{"formula": "SrCuO6I", "sg": "P312", "case": "(11-20) surface, 5.1 Å film", "xc": "r2SCAN+D4", "valence band maximum below the vacuum level [eV]": 6.34}
{"formula": "(10-10) Ag1 Cl3 Mg1 surface", "sg": "P-31m", "case": "22.7 Å thick film", "xc": "DFT (LDA)", "valence band maximum below the vacuum level [eV]": 7.37}
{"formula": "(100) ordered In0.8Ga0.2As surface", "sg": "I-4m2", "case": "6.4 Å thick film", "xc": "DFT-PBEsol", "valence band maximum below the vacuum level [eV]": 4.87}
{"formula": "In2 Te3", "sg": "C2/m", "case": "free-standing 2D crystal, thickness 1 layer", "xc": "HISS", "valence band maximum below the vacuum level [eV]": 5.48}
{"formula": "RaO", "sg": "Fm-3m", "case": "(110) surface, 4.0 Å film", "xc": "DFT-PBEsol", "valence band maximum below the vacuum level [eV]": 3.05}
{"formula": "(110) Ge1 Pb4 Te5 surface", "sg": "I4", "case": "14.2 Å thick film", "xc": "r2SCAN+rVV10", "valence band maximum below the vacuum level [eV]": 4.66}
{"formula": "W3Mo2S5Se5", "sg": "Cm", "case": "sheet, 2 layers", "xc": "rVV10", "remark": "doubtful", "valence band maximum below the vacuum level [eV]": 5.16}
{"formula": "(11-20) LiNbO3-type MgSnO3 surface", "case": "7.9 Å thick film", "xc": "TASK", "valence band maximum below the vacuum level [eV]": 6.91}
{"formula": "(010) Al1 As1 Ga4 Sb4 surface", "sg": "Cm", "case": "4.3 Å thick film", "xc": "HISS", "valence band maximum below the vacuum level [eV]": 5.58}
{"formula": "CaSn2Te3", "sg": "Immm", "case": "(100) surface, 11.2 Å film", "xc": "DFT-r2SCAN", "valence band maximum below the vacuum level [eV]": 4.21}
{"formula": "(010) Cs2 Na1 O4 V1 surface", "sg": "P2_1/m", "case": "6.1 Å thick film", "xc": "DFT-r2SCAN", "valence band maximum below the vacuum level [eV]": 4.85}
{"formula": "(11-20) O3 Pt1 Sr1 surface", "sg": "R-3", "case": "11.1 Å thick film", "xc": "HSEsol+SOC", "valence band maximum below the vacuum level [eV]": 5.54}
{"formula": "(001) Cl4 Gd2 S1 surface", "sg": "C2/c", "case": "3.4 Å thick film", "xc": "DFT-r2SCAN", "valence band maximum below the vacuum level [eV]": 6.10}
{"formula": "(11-20) Br6 Na1 Rb2 Rh1 surface", "sg": "P-3m1", "case": "11.0 Å thick film", "xc": "DFT-HSE06", "valence band maximum below the vacuum level [eV]": 6.84}
{"formula": "(010) Br1 H1 K2 S1 surface", "sg": "P2_1/m", "case": "9.6 Å thick film", "xc": "DFT-r2SCAN", "valence band maximum below the vacuum level [eV]": 5.04}
{"formula": "(001) O4 Si1 Sr2 surface", "sg": "Fddd", "case": "6.4 Å thick film", "xc": "mTASK", "valence band maximum below the vacuum level [eV]": 5.66}
{"formula": "Hg1 Se2 Te1", "case": "Sb substitutional on Se (SbSe) in a sheet, substitution level 1/24", "xc": "DFT (LDA)", "remark": "doubtful", "valence band maximum below the vacuum level [eV]": 5.49}
{"formula": "Br1 Rh1 Te1", "case": "S substitutional on Br (SBr) in a sheet, substitution level 1/12", "xc": "r2SCAN+D3(BJ)", "remark": "doubtful", "valence band maximum below the vacuum level [eV]": 5.55}
{"formula": "(110) Fr2 H6 Pd1 surface", "sg": "Fm-3m", "case": "12.8 Å thick film", "xc": "DFT-HSE06", "valence band maximum below the vacuum level [eV]": 5.56}
{"formula": "(110) Fe1 P4 surface", "sg": "C222_1", "case": "8.9 Å thick film", "xc": "HISS", "valence band maximum below the vacuum level [eV]": 6.31}
{"formula": "YbAgBi", "sg": "P63mc", "case": "(11-20) surface, 9.6 Å film", "xc": "EV93", "remark": "4f levels left out", "valence band maximum below the vacuum level [eV]": 3.29}
{"formula": "GaAl4N5", "sg": "I4/m", "case": "(110) surface, 9.1 Å film", "xc": "DFT-HSE06", "valence band maximum below the vacuum level [eV]": 5.51}
{"formula": "GeAs2Te4", "sg": "R-3m", "case": "sheet, 2 layers", "xc": "DFT-r2SCAN", "valence band maximum below the vacuum level [eV]": 4.79}
{"formula": "Hf1 Pt1 S6 Sn1", "sg": "P312", "case": "free-standing 2D crystal, N = 4 layers", "xc": "rVV10", "valence band maximum below the vacuum level [eV]": 6.49}
{"formula": "(110) Cs1 In1 P2 Zn1 surface", "sg": "C2/m", "case": "11.9 Å thick film", "xc": "HISS+SOC", "valence band maximum below the vacuum level [eV]": 3.69}
{"formula": "MgCdTe2", "sg": "R3m", "case": "(11-20) surface, 6.9 Å film", "xc": "HSE12", "valence band maximum below the vacuum level [eV]": 6.11}
{"formula": "Hf1 Se4 Te1", "case": "S substitutional on Se (SSe) (next to 2 Hf and 1 Te) in a sheet, substitution level 1/24", "xc": "DFT-r2SCAN", "valence band maximum below the vacuum level [eV]": 5.84}
{"formula": "Br3 Ca1 Tl1", "sg": "P2_1/m", "case": "free-standing 2D crystal, thickness 1 layer", "xc": "DFT-r2SCAN", "valence band maximum below the vacuum level [eV]": 6.73}
{"formula": "(110) ordered Cd0.5Hg0.5Te surface", "sg": "I-42d", "case": "13.8 Å thick film", "xc": "r2SCAN+D3(BJ)-ATM", "valence band maximum below the vacuum level [eV]": 5.27}
{"formula": "Sc1 Se2", "sg": "P-1", "case": "free-standing 2D crystal, N = 2 layers", "xc": "HSE06+D3", "valence band maximum below the vacuum level [eV]": 6.70}
{"formula": "(110) Bi1 La1 Ni1 surface", "sg": "F-43m", "case": "9.4 Å thick film", "xc": "DFT-r2SCAN", "valence band maximum below the vacuum level [eV]": 3.35}
{"formula": "(110) Pd1 Sr1 Te1 surface", "sg": "I4_1md", "case": "18.8 Å thick film", "xc": "SCAN+rVV10", "valence band maximum below the vacuum level [eV]": 3.72}